A neutral Se vacancy (site 1 of 2) in Sc4Se3S [Cmmm] (32-atom cell) was studied in DFT (r2SCAN), where its mean outward shift of the defect site's first shell of neighbours equals 0.013 Å and its largest shift of a host atom equals 0.042 Å.